Computed values

With PBE0-D3(BJ)/SMD//B3LYP-D4, we obtain for the aqueous cleavage of the Si-Ge bond of SiH2(OH)-Ge(SiH3)3 (a cluster model of SiGe) by water (3 further explicit waters, in pure water, associative path) (remark: this method missed its lab check) a ΔG(separated reactants → reactant complex) at 25 °C of 10.0 kJ/mol, a free energy of intermediate 1 (adduct) at 25 °C with respect to the separated reactants of 47.4 kJ/mol, a free energy of the second transition state (Si–Ge bond breaking and hydrogen transfer) with respect to the isolated reactants at 25 °C of 55.3 kJ/mol, a ΔG(IM2) relative to isolated reactants (bond cleaved, new group on central atom, T = 25 °C) of 31.8 kJ/mol, a ΔG(separated reactants → H-transfer TS3) at 25 °C of 37.2 kJ/mol and a free energy of the product complex with respect to the isolated reactants at 25 °C of -42.1 kJ/mol.